Calculated properties

Q: What does r²SCAN give for the monoclinic Zn3SeS2(13-3) surface [Cc] (outermost layer Zn3SeS2, subsurface Zn3SeS2, from the bulk band edges)?
A: The electron affinity is 3.80 eV.

Task: estimate the r²SCAN+rVV10 result for the orthorhombic CsSCN(010) surface [Pnma] (outermost layer CsSCN, subsurface CsSCN, from the bulk band edges).
Answer: electron affinity 0.87 eV

Q: What does HSE give for the chalcopyrite MgSnAs2(110) surface (outermost layer MgSnAs2, subsurface MgSnAs2, from the bulk band edges)?
A: The electron affinity is 4.19 eV.

Task: estimate the HSE result for the monoclinic C12H22CaO14(001) surface [C2] (outermost layer H, subsurface O, from the bulk band edges).
Answer: electron affinity 0.33 eV

Task: estimate the r²SCAN result for the orthorhombic CuInS2(100) surface [Pna21] (outermost layer CuInS, subsurface S, from the bulk band edges).
Answer: electron affinity 4.75 eV
When CuInS2 (chalcopyrite, I-42d) is measured, the electron affinity is 4.04 eV.

Q: What does r²SCAN+rVV10 give for the tetragonal Ca4P2Te(110) surface [I-42d] (outermost layer a half-occupied layer of Te, subsurface Ca, from the bulk band edges)?
A: The electron affinity is 2.21 eV.

Q: What does r²SCAN give for the monoclinic LiCaGaN2(102) surface [P21/c] (outermost layer LiGa, subsurface N, from the bulk band edges)?
A: The electron affinity is 0.62 eV.

Task: estimate the r²SCAN result for the rhombohedral SrAl2O(BO3)2(01-12) surface [R-3c] (outermost layer a half-occupied layer of O, subsurface a half-occupied layer of Sr, a half-occupied layer of O and B, from the bulk band edges).
Answer: electron affinity 2.10 eV

Q: What does HSE give for a (301) slab of kyawthuite (BiSbO4) (outermost layer BiSbO4, subsurface BiSbO4, from the bulk band edges)?
A: The electron affinity is 4.37 eV.

Q: What does HSE give for the monoclinic Cu2CdGeSe2S2(001) surface [C2] (outermost layer a half-occupied layer of Cd, subsurface Se, from the bulk band edges)?
A: The electron affinity is 4.19 eV.

Q: What does r²SCAN give for the orthorhombic MgMn2Se3(010) surface [Immm] (outermost layer MgMn2Se3, subsurface MgMn2Se3, from the bulk band edges)?
A: The electron affinity is 3.07 eV.

Q: What does HSE give for the trigonal CsV(SO4)2(0001) surface [P-3] (outermost layer a half-occupied layer of Cs, subsurface O, from the bulk band edges)?
A: The electron affinity is 1.89 eV.

Task: estimate the r²SCAN result for the cubic La3Bi5O12(211) surface [I-43m] (outermost layer 2 La, subsurface Bi2O4, from the bulk band edges).
Answer: electron affinity 2.14 eV

Q: What does r²SCAN give for the orthorhombic BiSc2IrO8(100) surface [Cmmm] (outermost layer O, subsurface O, from the bulk band edges)?
A: The electron affinity is 5.86 eV.

Q: What does HSE give for the orthorhombic ScTaO4(010) surface [Pnc2] (outermost layer O, subsurface O and ScTa, from the bulk band edges)?
A: The electron affinity is 3.68 eV.

Q: What does r²SCAN give for the o-Zr3N4(100) surface (outermost layer ZrN, subsurface N, from the bulk band edges)?
A: The electron affinity is 3.40 eV.